DFT results

When Li6Br2ICl3 (space group P1) is calculated with DFT-PBEsol, the mean electronic relative permittivity is 2.817 and the long-wavelength refractive index (mean over directions) is 1.679. We ran DFT-HSE06 on Zn2SeTe (space group P3m1) and found that its calculated band gap is 1.44 eV. Experiment gives ZnSe0.5Te0.5 (alloy, F-43m) a band gap of 2.12 eV. When ZrNbF6 (space group Fm-3m) is calculated with DFT-r2SCAN (remark: doubtful), the formation energy is -3.19 eV per atom. When Co3NiAl8 (space group Pm-3m) is calculated with DFT-PBEsol, the formation energy is -0.32 eV per atom. We ran DFT (LDA) on CdGeN2 (space group R-3m) and found that its elastic constant C44 is -16.60 GPa. When CdZnSnSe4 (space group I-4) is calculated with PET-MAD-S 1.6 (machine-learned potential) (remark: without LO-TO splitting), the highest zone-center phonon frequency is 236 cm⁻¹. We ran DFT-PBEsol on HgAl2PbCl4 (space group C2/m) (with the lattice vectors of HgIn2PbCl4) and found that its density of states within about 0.2 eV of the Fermi level is 0.175 states/eV per atom. We ran PET-OMAD-S (machine-learned potential) on CaAuZn2Sn (space group Fmm2) and found that its volume is 20.8 Å³ per atom. We ran MACE-MPA-0 (machine-learned potential) on SrCuGe3 (space group I4mm) and found that its volume is 20.8 Å³ per atom. We ran DFT-r2SCAN on MgPb2Ge2S5 (space group R3m) and found that its volume is 22.0 Å³ per atom. We ran DFT-PBEsol on Ti6InGe (space group P-6m2) and found that its volume is 16.5 Å³ per atom. We ran DFT-PBEsol on Ga4AlP4As (space group Imm2) ((010) in-plane biaxial strain of -1.6%) and found that its energy relative to the unstrained cell is 5.900 meV/atom and its mean in-plane stress, positive in tension is -2.896 GPa. We ran evGW0@r²SCAN on thortveitite-type Sc2Ge2O7 and found that its calculated band gap is 7.21 eV. We ran DFT-HSE06 on CsCdTlCl6 (space group P312) and found that its lattice constant a is 6.857 Å, its lattice constant c is 7.797 Å, its density is 3.464 g/cm³ and its mean distance to the nearest neighbour is 2.710 Å. When Mo3Mn3Ir3Si2Ge (space group Imm2) is calculated with DFT-r2SCAN (remark: doubtful), the net magnetic moment is 0.52 μB per atom. When VFePt2 (space group P4/mmm) is calculated with DFT-r2SCAN (remark: doubtful), the density of states within about 0.2 eV of the Fermi level is 0.459 states/eV per atom, the mean Fermi velocity is 3.796 10⁵ m/s, the spin polarisation near the Fermi level is -62.39 % and the largest spin moment on one atom is 3.117 μB.